Compound, System, Functional, Remark, Lower bound of log10 of the oxidized-TiN-to-HfO2 uptake-rate ratio at 150 °C, Lower bound of log10 of the oxidized-TiN-to-HfO2 uptake-rate ratio at 250 °C, Lower bound of log10 of the oxidized-TiN-to-HfO2 uptake-rate ratio at 350 °C, "Upper limit of lg(R_TiN,ox/R_HfO2) at T = 150 °C", "Upper limit of lg(R_TiN,ox/R_HfO2) at T = 250 °C", "Upper limit of lg(R_TiN,ox/R_HfO2) at T = 350 °C"
"TiN(111), with a full layer of O in the places of the next N, and H on one O in three versus amorphous HfO2 with 6.7 OH per nm²", "initial uptake of tetrakis(dimethylamido)hafnium after the inhibitor acetylacetone (enol) (100 Pa; a full layer wherever it stays), precursor at 10 Pa", transition-state theory on r2SCAN+rVV10 (no better than guessing on published processes), "this method missed its lab check on sticking probabilities; first steps on ideal surfaces, not a film's selectivity; one patch of a glass that a learned potential made; the limits are for a further step that takes 1 s or no time; this approach missed its lab check on selectivity; uptake on HfO2 may be too low; uptake on oxidised TiN is rough", 14.0, 13.3, 12.8, 20.8, 21.5, 21.6